Calculated properties

Crystal, System, Method, Remark, Result
a-Ga-Zn-O (cation ratio Ga:Zn = 1:1), "Ga atom (bonded to 4 O; 3.66 Å from the defect) at an O vacancy (charge +2; the missing O was bonded to 2 Ga and 1 Zn; nearest metals Zn at 2.1 Å, Ga at 2.1 Å, Ga at 2.5 Å, Ga at 3.1 Å and Ga at 3.7 Å)", r²SCAN, such values missed their lab check; a learned potential made the glass; includes a lasting rearrangement of the glass, ⁷¹Ga quadrupolar coupling constant C_Q -13.4 MHz; asymmetry η_Q of the quadrupole coupling tensor 0.33
amorphous In-Ga oxide (In:Ga = 1:2), "Ga atom (bonded to 4 O; to 5 O without the defect; 3.40 Å from the defect) at interstitial H (charge -1; as a hydroxyl; nearest metals Ga at 2.4 Å, Ga at 2.6 Å, In at 2.7 Å, Ga at 2.9 Å and In at 2.9 Å)", r²SCAN, "such values missed their lab check; a learned potential made the glass; metals trap two of the electrons, and in HSE06 such forms are almost never as stable as charge +1; includes a lasting rearrangement of the glass", ⁷¹Ga quadrupolar coupling constant C_Q 19.9 MHz; asymmetry η_Q of the quadrupole coupling tensor 0.60
a-In-Ga-O (cation ratio In:Ga = 2:1), "Ga atom (bonded to 4 O at 1.82 to 1.91 Å), defect-free, quenched sample 8", r²SCAN, such values missed their lab check; a learned potential made the glass, ⁷¹Ga quadrupolar coupling constant C_Q 17.3 MHz; asymmetry η_Q of the quadrupole coupling tensor 0.82
non-crystalline In–Ga–Zn oxide with [In]:[Ga]:[Zn] = 1:2:1, "Ga atom (with a share of the trapped electrons; neighbours O at 1.87, 1.88 and 1.91 Å; nearest metal Ga at 2.70 Å; 1.58 Å from the defect) at an O vacancy (charge 0; the missing O was bonded to 1 In and 2 Ga; nearest metals Ga at 1.5 Å, Ga at 1.6 Å, In at 2.3 Å, Zn at 2.9 Å and Zn at 2.9 Å)", HSE06 on r2SCAN geometries, "such values missed their lab check; a learned potential made the glass; the sign means little, as η is near 1", ⁷¹Ga quadrupolar coupling constant C_Q -8.2 MHz; asymmetry η_Q of the quadrupole coupling tensor 0.89
glassy Ga2O3, "Ga atom (bonded to 5 O at 1.87 to 2.06 Å), defect-free, quenched sample 7", r²SCAN, such values missed their lab check; a learned potential made the glass, ⁷¹Ga quadrupolar coupling constant C_Q -19.9 MHz; asymmetry η_Q of the quadrupole coupling tensor 0.22
non-crystalline In–Ga–Zn oxide with [In]:[Ga]:[Zn] = 1:3:2, "Ga atom (bonded to 4 O; 3.78 Å from the defect) at interstitial H (charge +1; as a hydroxyl; nearest metals Ga at 2.4 Å, Zn at 2.6 Å, Ga at 2.7 Å, Ga at 2.9 Å and Zn at 3.0 Å)", LAK on r2SCAN geometries, such values missed their lab check; a learned potential made the glass, ⁷¹Ga quadrupolar coupling constant C_Q 15.5 MHz
a-Ga-Zn-O (cation ratio Ga:Zn = 1:5), "Ga atom (bonded to 5 O; 3.85 Å from the defect) at interstitial H (charge -1; as H on metal; nearest metals Zn at 1.6 Å, Zn at 1.7 Å, Zn at 2.5 Å, Zn at 3.0 Å and Ga at 3.0 Å)", HSE06 on r2SCAN geometries, "such values missed their lab check; a learned potential made the glass; usually not the lowest form at this charge; includes a lasting rearrangement of the glass; the sign means little, as η is near 1", ⁷¹Ga quadrupolar coupling constant C_Q 22.1 MHz
amorphous In-Ga-Zn oxide (In:Ga:Zn = 2:3:1), "Ga atom (bonded to 4 O; 3.65 Å from the defect) at an O vacancy (charge 0; the missing O was bonded to 2 Ga and 1 Zn; nearest metals Ga at 1.5 Å, Zn at 1.8 Å, In at 2.5 Å, Ga at 3.0 Å and Zn at 3.2 Å)", LAK on r2SCAN geometries, such values missed their lab check; a learned potential made the glass, ⁷¹Ga quadrupolar coupling constant C_Q -11.4 MHz
a-Ga-Zn-O (cation ratio Ga:Zn = 1:2), "Ga atom (bonded to 4 O; 3.84 Å from the defect) at an O vacancy (charge 0; the missing O was bonded to 1 Ga and 3 Zn; nearest metals Zn at 1.5 Å, Ga at 1.7 Å, Zn at 2.2 Å, Zn at 2.2 Å and Zn at 3.3 Å)", HSE06 on r2SCAN geometries, such values missed their lab check; a learned potential made the glass, ⁷¹Ga quadrupolar coupling constant C_Q 13.7 MHz
non-crystalline In–Ga–Zn oxide with [In]:[Ga]:[Zn] = 1:4:1, "Ga atom (bonded to 4 O at 1.82 to 1.97 Å), defect-free, quenched sample 6", HSE06 on r2SCAN geometries, such values missed their lab check; a learned potential made the glass, ⁷¹Ga quadrupolar coupling constant C_Q 25.7 MHz
amorphous Ga-Zn oxide (Ga:Zn = 5:1), "Ga atom (with a share of the trapped electrons; neighbours O at 1.95, 1.96, 2.00 and 2.05 Å; nearest metal Ga at 2.46 Å; 1.81 Å from the defect) at an O vacancy (charge 0; the missing O was bonded to 3 Ga and 1 Zn; nearest metals Ga at 1.6 Å, Ga at 1.8 Å, Ga at 2.1 Å, Zn at 2.7 Å and Ga at 3.5 Å)", HSE06 on r2SCAN geometries, such values missed their lab check; a learned potential made the glass, ⁷¹Ga quadrupolar coupling constant C_Q 16.9 MHz; asymmetry η_Q of the quadrupole coupling tensor 0.46
a-In-Ga-O (cation ratio In:Ga = 1:1), "Ga atom (bonded to 4 O; 3.88 Å from the defect) at an O vacancy (charge +2; the missing O was bonded to 2 In and 1 Ga; nearest metals In at 2.3 Å, In at 2.4 Å, Ga at 3.3 Å, In at 3.4 Å and In at 3.6 Å)", HSE06 on r2SCAN geometries, such values missed their lab check; a learned potential made the glass, ⁷¹Ga quadrupolar coupling constant C_Q -17.9 MHz
a-In-Ga-O (cation ratio In:Ga = 1:5), "Ga atom (bonded to 5 O at 1.83 to 2.12 Å), defect-free, quenched sample 3", r²SCAN, such values missed their lab check; a learned potential made the glass, ⁷¹Ga quadrupolar coupling constant C_Q -23.5 MHz; asymmetry η_Q of the quadrupole coupling tensor 0.73
amorphous phase of InGaZnO4 (270 K/ps quench), "Ga atom (bonded to 4 O; 3.51 Å from the defect) at an O vacancy with one H 2.3 Å away (charge -1; as H on metal; the missing O was bonded to 2 In and 2 Zn; the metals nearest to the vacant site are Zn at 1.6 Å, In at 1.8 Å, Zn at 1.9 Å, In at 2.3 Å and Ga at 3.4 Å)", LAK on r2SCAN geometries, "such values missed their lab check; a learned potential made the glass; it may ionize in a larger cell; metals trap two of the electrons, and in HSE06 such forms are almost never as stable as charge +1; the sign means little, as η is near 1", ⁷¹Ga quadrupolar coupling constant C_Q 7.7 MHz
a-Ga-Zn-O (cation ratio Ga:Zn = 2:1), "Ga atom (bonded to 4 O; 2.99 Å from the defect) at interstitial H (charge -1; as a hydroxyl; nearest metals Ga at 2.5 Å, Zn at 2.5 Å, Zn at 2.5 Å, Ga at 3.0 Å and Ga at 3.0 Å)", LAK on r2SCAN geometries, such values missed their lab check; a learned potential made the glass; metals trap two of the electrons; includes a lasting rearrangement of the glass, ⁷¹Ga quadrupolar coupling constant C_Q -16.4 MHz
non-crystalline In–Ga–Zn oxide with [In]:[Ga]:[Zn] = 1:1:2, "Ga atom (bonded to 4 O; 3.87 Å from the defect) at interstitial H (charge -1; as a hydroxyl; nearest metals Zn at 2.5 Å, Ga at 2.5 Å, Zn at 2.6 Å, Ga at 2.7 Å and Zn at 2.8 Å)", HSE06 on r2SCAN geometries, "such values missed their lab check; a learned potential made the glass; metals trap two of the electrons, and in HSE06 such forms are almost never as stable as charge +1; includes a lasting rearrangement of the glass; the sign means little, as η is near 1", ⁷¹Ga quadrupolar coupling constant C_Q -8.6 MHz
amorphous In-Ga-Zn oxide (In:Ga:Zn = 4:1:1), "Ga atom (bonded to 4 O; 3.73 Å from the defect) at interstitial H (charge -1; as H on metal; nearest metals In at 1.8 Å, In at 2.1 Å, Zn at 3.0 Å, In at 3.1 Å and In at 3.4 Å)", LAK on r2SCAN geometries, such values missed their lab check; a learned potential made the glass; usually not the lowest form at this charge, ⁷¹Ga quadrupolar coupling constant C_Q -7.8 MHz
amorphous In-Ga-Zn oxide (In:Ga:Zn = 1:3:6), "Ga atom (neighbours O at 1.83, 1.88 and 1.94 Å; H at 1.57 Å; nearest metal Zn at 3.04 Å; 1.57 Å from the defect) at an O vacancy with one H 4.2 Å away (charge -1; as H on metal; the missing O was bonded to 1 Ga and 3 Zn; the metals nearest to the vacant site are Zn at 1.4 Å, Zn at 1.4 Å, Zn at 1.6 Å, Zn at 3.4 Å and Zn at 3.4 Å)", r²SCAN, "such values missed their lab check; a learned potential made the glass; metals trap two of the electrons, and in HSE06 such forms are almost never as stable as charge +1", ⁷¹Ga quadrupolar coupling constant C_Q 23.9 MHz; asymmetry η_Q of the quadrupole coupling tensor 0.64
non-crystalline In–Ga–Zn oxide with [In]:[Ga]:[Zn] = 3:2:1, "Ga atom (with a share of the trapped electrons; neighbours O at 1.81, 1.88 and 1.89 Å; nearest metal Zn at 2.70 Å; 3.35 Å from the defect) at interstitial H (charge -1; as a hydroxyl; nearest metals Zn at 2.2 Å, Zn at 2.4 Å, Zn at 2.5 Å, In at 3.0 Å and In at 3.1 Å)", HSE06 on r2SCAN geometries, "such values missed their lab check; a learned potential made the glass; the structure isn't a minimum in HSE06; it may ionize in a larger cell; metals trap two of the electrons, and in HSE06 such forms are almost never as stable as charge +1", ⁷¹Ga quadrupolar coupling constant C_Q 17.6 MHz; asymmetry η_Q of the quadrupole coupling tensor 0.25
non-crystalline In–Ga–Zn oxide with [In]:[Ga]:[Zn] = 2:1:2, "Ga atom (bonded to 4 O; 3.42 Å from the defect) at interstitial H (charge +1; as a hydroxyl; nearest metals In at 2.5 Å, In at 2.5 Å, In at 2.7 Å, Zn at 3.0 Å and In at 3.3 Å)", LAK on r2SCAN geometries, such values missed their lab check; a learned potential made the glass, ⁷¹Ga quadrupolar coupling constant C_Q 7.9 MHz
non-crystalline In–Ga–Zn oxide with [In]:[Ga]:[Zn] = 2:1:1, "Ga atom (bonded to 4 O at 1.81 to 1.86 Å), defect-free, quenched sample 8", r²SCAN, such values missed their lab check; a learned potential made the glass, ⁷¹Ga quadrupolar coupling constant C_Q 20.0 MHz; asymmetry η_Q of the quadrupole coupling tensor 0.49
amorphous In-Ga oxide (In:Ga = 3:1), "Ga atom (bonded to 4 O; 3.67 Å from the defect) at an O vacancy (charge +2; the missing O was bonded to 3 In and 1 Ga; nearest metals In at 2.1 Å, Ga at 2.4 Å, In at 2.5 Å, In at 2.7 Å and Ga at 3.3 Å)", HSE06 on r2SCAN geometries, such values missed their lab check; a learned potential made the glass, ⁷¹Ga quadrupolar coupling constant C_Q -24.7 MHz